Simulation summary

crystal; symmetry; functional; remark; TiO–ZrO mixing energy (C2/m endmembers as reference) [meV per atom]
monoclinic ordered Zr0.4Ti0.6O; C2/m; vdW-DF; doubtful: it includes the strain energy of another functional's geometry; 55.11
monoclinic ordered Zr0.8Ti0.2O; C2/m; vdW-DF; doubtful: it includes the strain energy of another functional's geometry; 22.80